DFT results

orthorhombic HfO2 (space group Pca21), pair made of an O interstitial and a Zr dopant on a Hf site (O_i–Zr_Hf), charge +1, spin 1/2, about C1 symmetry, nucleus: O with 2 Hf at 2.06 to 2.10 Å and 1 Zr at 2.18 Å, 3.4 Å from the atom with the most spin by PBEsol on HSE06 geometries (remark: this charge is never the stable one; the electron may be partly the host's own) -> ¹⁷O isotropic hyperfine coupling constant -3.76 MHz, axial component of the ¹⁷O hyperfine tensor, (A∥ − A_iso)/2 -5.37 MHz, ¹⁷O quadrupolar coupling constant C_Q 1.60 MHz, site spin magnetisation (Voronoi-cell integration) 0.033 electrons
theta-Al2O3, pair made of a missing O atom and a Hf dopant on an Al site (v_O–Hf_Al), charge 0, spin 1/2, on the Al site with 6 O at a mean 1.93 Å and the O site with 3 Al at a mean 1.79 Å, about Cs symmetry, nucleus: O with 3 Al at 1.74 to 1.87 Å, 3.34 Å from the atom with the most spin, mean of 2 alike by r2SCAN on HSE06 geometries (remark: in a test radical the isotropic part was over 25% off the all-electron value) -> ¹⁷O isotropic hyperfine coupling constant -41.0 MHz, axial component of the ¹⁷O hyperfine tensor, (A∥ − A_iso)/2 -4.41 MHz